Calculated properties

Formula; Space group; Functional; Remark; ω_max(Γ) [cm⁻¹]
GeSi3O8; C2/m; PET-OMAD-S (machine-learned potential); without LO-TO splitting; 885